Simulation summary

At the r²SCAN level, BaLaGaO4 (P21/m) shows an electrons per atom (filled shells, Ga 4s) of 0.5, a band centre from the valence band top (filled shells, Ga 4s) of -4.71 eV, an electrons per atom (filled shells, Ga 4p) of 0.8, a band centre from the valence band top (filled shells, Ga 4p) of -2.59 eV, an electrons per atom (filled shells, O 2p) of 5.0 and a band centre from the valence band top (filled shells, O 2p) of -1.44 eV.
According to r2SCAN+U, Ge1 Mn2 O4 (Pnma, no. 62) has an electrons per atom (filled shells, O 2p) of 5.1 and a band centre from the valence band top (filled shells, O 2p) of -3.96 eV.
According to r²SCAN, Cu1 Ni1 Sn2 (P3̄m1, no. 164) has an electrons per atom (filled shells, Ni 3d) of 8.9, a band centre from the Fermi level (filled shells, Ni 3d) of -1.98 eV, an electrons per atom (filled shells, Cu 3d) of 9.7, a band centre from the Fermi level (filled shells, Cu 3d) of -3.50 eV, an electrons per atom (filled shells, Sn 5s) of 1.5 and a band centre from the Fermi level (filled shells, Sn 5s) of -7.37 eV.
At the r2SCAN+rVV10 level, Pa2 Pu1 Te6 Tl3 (C2/m, no. 12) shows an electrons per atom (filled shells, Tl 6s) of 1.9, a band centre from the valence band top (filled shells, Tl 6s) of -5.90 eV, an electrons per atom (filled shells, Tl 6p) of 1.0, an electrons per atom (filled shells, Pa 6d) of 2.6, an electrons per atom (filled shells, Pa 5f) of 1.9 and a band centre from the valence band top (filled shells, Pa 5f) of -0.87 eV.
According to r2SCAN+rVV10, Ir1 Te5 Y6 (C2/m, no. 12) has an electrons per atom (filled shells, Te 5p) of 4.6 and a band centre from the Fermi level (filled shells, Te 5p) of -3.88 eV.
According to r2SCAN+rVV10, C₅H₃NO₅ (C2/c, no. 15) has an electrons per atom (filled shells, N 2p) of 1.8 and a band centre from the valence band top (filled shells, N 2p) of -7.59 eV.
At the r²SCAN level, Mg2 Pd9 Ti1 (P4/mmm, no. 123) shows an electrons per atom (filled shells, Ti 3d) of 2.7, a band centre from the Fermi level (filled shells, Ti 3d) of -2.49 eV, an electrons per atom (filled shells, Pd 4d) of 9.4 and a band centre from the Fermi level (filled shells, Pd 4d) of -2.70 eV.
At the r²SCAN level, Al1 H7 Sr2 (C2/c, no. 15) shows an electrons per atom (filled shells, Al 3p) of 2.3, a band centre from the valence band top (filled shells, Al 3p) of -3.09 eV, an electrons per atom (filled shells, H 1s) of 1.4 and a band centre from the valence band top (filled shells, H 1s) of -2.08 eV.
At the r²SCAN level, Mn24 Ta5 (I4̄3m, no. 217) shows an electrons per atom (filled shells, Ta 5d) of 4.3, a band centre from the Fermi level (filled shells, Ta 5d) of -2.20 eV, an electrons per atom (filled shells, Mn 3d) of 5.7 and a band centre from the Fermi level (filled shells, Mn 3d) of -2.92 eV.
At the r2SCAN+rVV10 level, Ba2 Mn1 Te5 Y1 (Cmc2₁, no. 36) shows an electrons per atom (filled shells, Ba 5p) of 6.0, a band centre from the Fermi level (filled shells, Ba 5p) of -12.86 eV, an electrons per atom (filled shells, Y 4d) of 1.9, an electrons per atom (filled shells, Mn 3d) of 5.4, a band centre from the Fermi level (filled shells, Mn 3d) of -3.07 eV and an electrons per atom (filled shells, Te 5s) of 1.8.
At the r²SCAN level, N3 Ti4 (C2/m, no. 12) shows an electrons per atom (filled shells, Ti 3d) of 2.6, a band centre from the Fermi level (filled shells, Ti 3d) of -2.99 eV, an electrons per atom (filled shells, N 2p) of 4.1 and a band centre from the Fermi level (filled shells, N 2p) of -5.42 eV.
According to r²SCAN, Li2 Pd5 Sn1 (I4/mmm, no. 139) has an electrons per atom (filled shells, Pd 4d) of 9.4, a band centre from the Fermi level (filled shells, Pd 4d) of -2.77 eV, an electrons per atom (filled shells, Sn 5s) of 1.3, a band centre from the Fermi level (filled shells, Sn 5s) of -8.33 eV, an electrons per atom (filled shells, Sn 5p) of 2.7 and a band centre from the Fermi level (filled shells, Sn 5p) of -3.97 eV.
According to r2SCAN+rVV10, C₁₆H₁₀N₂OS (P1̄, no. 2) has an electrons per atom (filled shells, N 2p) of 3.3, a band centre from the valence band top (filled shells, N 2p) of -4.06 eV, an electrons per atom (filled shells, S 3p) of 3.9 and a band centre from the valence band top (filled shells, S 3p) of -3.49 eV.
At the r²SCAN level, Co2 Mg1 Ta1 (Fm3̄m, no. 225) shows an electrons per atom (filled shells, Ta 5d) of 4.3, a band centre from the Fermi level (filled shells, Ta 5d) of -2.81 eV, an electrons per atom (filled shells, Co 3d) of 7.9 and a band centre from the Fermi level (filled shells, Co 3d) of -2.46 eV.
At the r²SCAN level, Nb3 Ru2 Ta3 (Immm, no. 71) shows an electrons per atom (filled shells, Ta 5d) of 3.9, a band centre from the Fermi level (filled shells, Ta 5d) of -2.39 eV, an electrons per atom (filled shells, Nb 4d) of 4.2, a band centre from the Fermi level (filled shells, Nb 4d) of -2.38 eV, an electrons per atom (filled shells, Ru 4d) of 7.3 and a band centre from the Fermi level (filled shells, Ru 4d) of -3.16 eV.
According to r2SCAN+rVV10, Cl1 Po2 Tl5 (I4/mcm, no. 140) has an electrons per atom (filled shells, Tl 6s) of 1.8, a band centre from the valence band top (filled shells, Tl 6s) of -5.48 eV, an electrons per atom (filled shells, Tl 6p) of 1.1, an electrons per atom (filled shells, Po 6p) of 4.2, a band centre from the valence band top (filled shells, Po 6p) of -2.14 eV and an electrons per atom (filled shells, Cl 3p) of 5.5.
At the r²SCAN level, Al2 Ge1 Y5 (I4/mcm, no. 140) shows an electrons per atom (filled shells, Ge 4p) of 3.3 and a band centre from the Fermi level (filled shells, Ge 4p) of -2.13 eV.
At the r²SCAN level, BaNi4As2 (Cmmm) shows an electrons per atom (filled shells, As 4p) of 4.2 and a band centre from the Fermi level (filled shells, As 4p) of -3.90 eV.
At the r²SCAN level, TmMo6S8 (R-3) shows an electrons per atom (filled shells, Tm 5d) of 1.7, an electrons per atom (filled shells, Mo 4d) of 5.2, a band centre from the Fermi level (filled shells, Mo 4d) of -2.65 eV, an electrons per atom (filled shells, S 3p) of 4.5 and a band centre from the Fermi level (filled shells, S 3p) of -3.97 eV.
At the r2SCAN+rVV10 level, C₁₄H₁₀N₆S₄Zn (P2₁2₁2, no. 18) shows an electrons per atom (filled shells, H 1s) of 0.6, a band centre from the valence band top (filled shells, H 1s) of -6.92 eV, an electrons per atom (filled shells, S 3p) of 4.3 and a band centre from the valence band top (filled shells, S 3p) of -1.73 eV.
At the r²SCAN level, Cu1 Ga6 Ni5 (Cmmm, no. 65) shows an electrons per atom (filled shells, Ga 4p) of 2.4 and a band centre from the Fermi level (filled shells, Ga 4p) of -4.81 eV.
At the r²SCAN level, Ir2 Ru1 W3 (P4/mmm, no. 123) shows an electrons per atom (filled shells, W 5d) of 4.9, a band centre from the Fermi level (filled shells, W 5d) of -3.10 eV, an electrons per atom (filled shells, Ru 4d) of 7.2, a band centre from the Fermi level (filled shells, Ru 4d) of -2.78 eV, an electrons per atom (filled shells, Ir 5d) of 7.8 and a band centre from the Fermi level (filled shells, Ir 5d) of -3.67 eV.
According to r²SCAN, Mo1 Nb3 (P4/mmm, no. 123) has an electrons per atom (filled shells, Nb 4d) of 4.2, a band centre from the Fermi level (filled shells, Nb 4d) of -1.78 eV, an electrons per atom (filled shells, Mo 4d) of 5.2 and a band centre from the Fermi level (filled shells, Mo 4d) of -1.84 eV.
At the r2SCAN+rVV10 level, PdPS (Pbcn) shows an electrons per atom (filled shells, Pd 4d) of 9.1, a band centre from the valence band top (filled shells, Pd 4d) of -3.00 eV, an electrons per atom (filled shells, P 3p) of 3.3, a band centre from the valence band top (filled shells, P 3p) of -4.55 eV, an electrons per atom (filled shells, S 3p) of 4.5 and a band centre from the valence band top (filled shells, S 3p) of -3.68 eV.